First-principles data

crystal & space group & system & method & strain energy per atom [meV per atom] & τ [GPa] \\
\hline
InOF & Fddd & [100]–[010] shear strain: +2.25% & PET-OMat-S (machine-learned potential) & 1.462 & 1.569 \\